DFT results

Yb-doped monoclinic ZrO2 (P21/c) with Yb on 18.8% of cation sites and charge-compensating vacancies on 4.69% of O sites, zero external stress, random alloy modelled by one Zr26Yb6O61 SQS
functional: HSE06 on r2SCAN+rVV10 geometries
remark: not checked against measurements; the monoclinic phase is strongly distorted; 4f levels left out
computed band gap (counting any defect levels): 5.27 eV

a free-standing (111) film of 5 cation layers cut from polar orthorhombic (Pca21) HfO2, polar axis c, with 3 H2O taken up on each face and 1 × (H⁺ taken off on the positive face and H⁺ added on the negative face) per 45 Å² cell
functional: r2SCAN+rVV10
remark: not checked against measurements; sensitive to the arrangement of H; the k-mesh can miss a band edge
ionisation energy (polarization's positive face): 6.93 eV
ionisation energy (polarization's negative face): 5.96 eV
electron affinity (polarization's positive face): 2.06 eV
electron affinity (polarization's negative face): 1.09 eV
computed band gap (counting any surface states): 4.87 eV

F at the Σ5 (001) twist GB in fcc Rh, segregation site: most compressed Rh, boundary area per solute atom = 0.72 nm²
functional: DFT (r2SCAN)
remark: this method missed its lab check
segregation energy from a substitutional site in bulk Rh (negative if bound): -0.36 eV

V_O at the 180° (010) domain wall in orthorhombic Pca2_1 Hf0.5Zr0.5O2, with the tetragonal pattern reversed and the polar layers in register, which is locally Pbca, cations ordered in planes that alternate along c, at +1% biaxial strain across the polar axis, charge +2, defect at (0.25, 0.75, 0.25) of the non-polar parent's cell, 3-fold O site, one defect per 53 Å² of wall
functional: HSE06 on r2SCAN+rVV10 geometries
remark: not checked against measurements; uncorrected for its images' field, which can attract the wall
binding energy to the wall (positive if they attract): -0.001 eV
size of its energy difference between the two domains: 0.000 eV

hydroxylated m-ZrO2(-111), bridging OH coverage 4.5 nm⁻², reaction [C2H3O2]* + MoCl5 → Cl* + [C2H3O2]MoCl4* at a full inhibitor layer of acetic acid (bound by AcOH + OH* → C2H3O2* + H2O; 4.5 per nm²), simulation cell cross-section 1.33 nm²
functional: r2SCAN+rVV10
remark: not checked against measurements; in the adsorbed product the ligand only bridges to the surface; other bonds change too
reaction energy (from the separated reactants to the adsorbed products): -0.98 eV

β-Si3N4(0001) surface terminated with 6.0 NH2 and 6.0 NH per nm², band of the antisymmetric Si-N stretch of NH bonded to two Si (one mode per cell) at the reacting site after the step N-H* + SiMe3(NMe2) → N-SiMe2(NMe2)* + CH4, supercell cross-section 1.5 nm²
functional: rev-vdW-DF2
remark: not checked against measurements; the product may have lower forms
infrared intensity (per cell, field normal to the surface): 120 km/mol

reaction Ge(NCO)4(g) → Ge(NCO)3(g) + NCO(g)
functional: ωB97M-V//ωB97X-D3(BJ)
remark: not checked against measurements
bond dissociation energy at 0 K: 4.09 eV

sodium interstitial in amorphous hydrogenated silicon, 10 at.% hydrogen, Fermi energy at midgap
functional: PBEsol on r2SCAN geometries
remark: not checked against measurements; a learned potential made the glass
most stable charge state: 1 e

fragmentation of adsorbed CHCCH into CHC and CH adspecies on Si-terminated CoSi2(111)
functional: rev-vdW-DF2
C-C distance in the transition state (breaking bond): 2.43 Å
magnitude of the transition state's imaginary frequency (rigid slab): 210 cm-1
net Bader charge on the adsorbate in the transition state: -2.46 e
zero-point correction to the forward barrier: -0.08 eV

GaAs (gallium arsenide) in F-43m, No. 216, ordered substitutional alloy with B occupying 1/8 of the Ga sites, neutral Ga7BAs8 supercell, space group F-43m, uniaxial tension along [111], all other stress components relaxed
functional: RPBE
remark: not checked against measurements; earlier instabilities weren't tested
ideal tensile strength (first peak of the true stress): 7.25 GPa
engineering tensile strain at the peak stress: 8.1 %
change in the ideal tensile strength from the pure host's: -24.3 %

non-crystalline In2O3, In atom (bonded to 6 O at 2.12 to 2.44 Å), pristine structure from quench run 3
functional: DFT (r2SCAN)
remark: such values missed their lab check, which had only other elements; a learned potential made the glass
quadrupole coupling C_Q of ¹¹⁵In: 199 MHz
field-gradient asymmetry η: 0.26

rock-salt zirconium nitride in Fm-3m, No. 225, nitrogen vacancy defect paired with an arsenic substitutional on nitrogen, in the energetically most favorable arrangement on its migration route
functional: DFT (r2SCAN)
remark: a rival form or path lies close; not checked against measurements
relaxation volume: 15.4 Å³